Within vdW-DF2, orthorhombic CrBiS2Br2 (Pmm2) is found to have a DOS within ~0.2 eV of EF of 0.230 states/eV per atom, a spin polarization near EF of 99.82 % and a largest atomic spin magnetic moment of 3.167 Bohr magnetons.

Within PBE, a neutral Cs-site vacancy in orthorhombic CsBrF4 (cesium tetrafluorobromate) (Immm) (calculated in a cell of 24 atoms) is found to have a total magnetization of the cell of 0.998 Bohr magnetons and a largest atomic spin magnetic moment of 0.120 Bohr magnetons.

trigonal In2AlGa3N6 (P31m) was studied in PBEsol (remark: doubtful), where its average high-frequency dielectric constant equals 6.498 and its isotropically averaged refractive index n(λ → ∞) equals 2.549.

trigonal Sn2Ti2AsSe7 (P3m1) (two solute atoms far from each other) was studied in PBE+D3(BJ), where its pair interaction energy (negative = attractive) equals -0.229 eV.

Within rVV10, Cd2AsPSe6 (R3) is found to have a CBM effective mass of 0.15 mₑ.

Within HSE06@PBE, a sheet of Hf2ZrSe6 (R-3) (2 layers) is found to have an E_vac − E_CBM of 4.7 eV.

tetragonal MgTe3 (P-42_1m) was studied in PBEsol, where its cell parameter a equals 7.772 Å, its c lattice constant equals 4.337 Å, its mass density equals 5.160 g cm⁻³, its average distance from each atom to its closest neighbor equals 2.857 Å and its shortest interatomic distance d_min equals 2.856 Å.

An atomically thin sheet of orthorhombic PbI2 (lead iodide) (Cmce) (number of layers: 3) was studied in LDA, where its ionization potential equals 6.4 eV.

A Sb dopant on a Cd site in beta-CdH2O2 (1 in every 9 substituted) was studied in r2SCAN+rVV10, where its cell parameter a equals 3.564 Å, its c lattice constant equals 4.528 Å, its average distance from the impurity site to the 6 nearest atoms equals 2.293 Å and its atomic volume change ΔΩ/Ω0 equals 2.540 %.

the (0001) hexagonal Ti3Pb surface (P6_3/mmc) (7.0 Å slab) was studied in EAM (force field), where its surface energy equals 0.8 J/m^2.

Within MACE-MPA-0 (machine-learned potential), a neutral Ta interstitial in Li5TaO5 (C2/m) (33-atom cell, from the pure elements) is found to have a ΔEf of 4.8 eV.

Within PBE, a neutral Zn-site vacancy in B2 ZnTi (Pm-3m) (Zn-rich case, periodic cell with 32 atoms) (remark: doubtful) is found to have a ΔEf of 1.8 eV.